Computed values

Q: What does LDA give for ZnP2 (P63/mmc) (on the lattice of HgP2)?
A: The density of states within about 0.2 eV of the Fermi level is 0.184 states/eV per atom.

Task: estimate the SCAN+rVV10 result for CrB (Cmcm).
Answer: density of states within about 0.2 eV of the Fermi level 0.592 states/eV per atom and mean Fermi velocity 3.650 10⁵ m/s

Task: estimate the PBEsol result for tetragonal YCoAl5 (P4/mmm) (+1% [100] uniaxial strain).
Answer: density of states within about 0.2 eV of the Fermi level 0.275 states/eV per atom, energy relative to the unstrained cell 1.030 meV/atom and uniaxial stress, positive in tension 1.931 GPa

Task: estimate the HSE06 result for cubic TiAuZnAl (F-43m).
Answer: density of states within about 0.2 eV of the Fermi level 0.461 states/eV per atom, mean Fermi velocity 4.198 10⁵ m/s, shear modulus (Hill average) 18.70 GPa, Young's modulus (Hill average) 53.55 GPa, elastic constant C11 137.9 GPa and elastic constant C12 128.0 GPa

Q: What does r²SCAN give for hexagonal LuRh3B2 (P6/mmm)?
A: The density of states within about 0.2 eV of the Fermi level is 0.366 states/eV per atom, the Drude plasma energy (mean over directions) is 4.959 eV, the Drude plasma energy (in the basal plane) is 2.750 eV, the Drude plasma energy (along c) is 7.659 eV, the resistivity times mean free path, ρλ (mean over directions) is 12.61 10⁻¹⁶ Ω m² and the resistivity times mean free path, ρλ (in the basal plane) is 32.77 10⁻¹⁶ Ω m².

Task: estimate the r²SCAN-L result for trigonal LaAl2Si2 (P-3m1) ((0001) plane strained biaxially by +1%).
Answer: density of states within about 0.2 eV of the Fermi level 0.382 states/eV per atom, energy relative to the unstrained cell 1.231 meV/atom and mean in-plane stress, positive in tension 1.184 GPa

Q: What does GW (G0W0@PBE) give for rocksalt vanadium(IV) carbide?
A: The density of states within about 0.2 eV of the Fermi level is 0.472 states/eV per atom and the mean Fermi velocity is 5.626 10⁵ m/s.

Q: What does PBEsol give for L12 Pt3Ag (-0.8% [001] uniaxial strain) (remark: doubtful)?
A: The density of states within about 0.2 eV of the Fermi level is 0.912 states/eV per atom.

Task: estimate the PBEsol result for hexagonal ScIn2 (P6/mmm).
Answer: density of states within about 0.2 eV of the Fermi level 0.477 states/eV per atom, mean Fermi velocity 4.882 10⁵ m/s, Drude plasma energy (mean over directions) 4.277 eV, Drude plasma energy (in the basal plane) 3.747 eV, Drude plasma energy (along c) 5.178 eV and resistivity times mean free path, ρλ (mean over directions) 17.30 10⁻¹⁶ Ω m²

Task: estimate the LDA result for Y2AlSi2 (Immm) (-0.5% biaxial strain in the (001) plane).
Answer: density of states within about 0.2 eV of the Fermi level 0.489 states/eV per atom, energy relative to the unstrained cell 0.576 meV/atom and mean in-plane stress, positive in tension -0.965 GPa

Task: estimate the r²SCAN result for cubic Au2Al (Fm-3m).
Answer: density of states within about 0.2 eV of the Fermi level 0.317 states/eV per atom, mean Fermi velocity 13.72 10⁵ m/s, shear modulus (Hill average) 18.99 GPa, Young's modulus (Hill average) 54.09 GPa, elastic constant C11 138.9 GPa and elastic constant C12 109.8 GPa

Q: What does WC give for rhombohedral ordered Si0.5Ge0.25Sn0.25 (R3m) (external pressure of 4 GPa)?
A: The density of states within about 0.2 eV of the Fermi level is 0.103 states/eV per atom.

Q: What does LDA give for CaAgGa2Si (Imm2)?
A: The density of states within about 0.2 eV of the Fermi level is 0.212 states/eV per atom.

Task: estimate the HSEsol result for hexagonal ZrPtZn (P-62m).
Answer: density of states within about 0.2 eV of the Fermi level 0.477 states/eV per atom

Task: estimate the LDA result for monoclinic ZrV2S2Se4 (C2/m).
Answer: density of states within about 0.2 eV of the Fermi level 0.601 states/eV per atom, spin polarisation near the Fermi level 25.00 % and largest spin moment on one atom 0.714 μB

Q: What does optB88-vdW give for Zr2TaNbGe2 (Immm)?
A: The density of states within about 0.2 eV of the Fermi level is 0.495 states/eV per atom.

Task: estimate the PBEsol result for orthorhombic BaCu3O4 (Cmmm).
Answer: density of states within about 0.2 eV of the Fermi level 0.323 states/eV per atom, spin polarisation near the Fermi level 0.79 % and largest spin moment on one atom 0.207 μB

Task: estimate the PBEsol result for orthorhombic RuRh (Pmma).
Answer: density of states within about 0.2 eV of the Fermi level 1.102 states/eV per atom, mean Fermi velocity 4.137 10⁵ m/s, Drude plasma energy (mean over directions) 7.462 eV and resistivity times mean free path, ρλ (mean over directions) 4.861 10⁻¹⁶ Ω m²

Task: estimate the LAK result for HfTaAlC (P-6m2) (on the lattice of TiTaAlC).
Answer: density of states within about 0.2 eV of the Fermi level 0.288 states/eV per atom

Task: estimate the HISS result for hexagonal close-packed elemental tin.
Answer: density of states within about 0.2 eV of the Fermi level 0.410 states/eV per atom

Q: What does PBEsol give for tetragonal MgIrGa (I4mm) ((001) plane strained biaxially by +2%)?
A: The density of states within about 0.2 eV of the Fermi level is 0.488 states/eV per atom, the mean Fermi velocity is 3.509 10⁵ m/s, the energy relative to the unstrained cell is 7.445 meV/atom and the mean in-plane stress, positive in tension is 3.533 GPa.

Task: estimate the mBEEF result for tetragonal Ag8Al (I4/mmm) ((110) plane strained biaxially by -1.5%).
Answer: density of states within about 0.2 eV of the Fermi level 0.265 states/eV per atom

Task: estimate the TM result for Ti3Al (I4/mmm).
Answer: density of states within about 0.2 eV of the Fermi level 1.032 states/eV per atom and mean Fermi velocity 2.151 10⁵ m/s

Q: What does LDA give for Cr5Pb (Cmmm) (on the lattice of V5Pb) (remark: doubtful)?
A: The density of states within about 0.2 eV of the Fermi level is 0.940 states/eV per atom, the spin polarisation near the Fermi level is -46.93 % and the largest spin moment on one atom is 1.586 μB.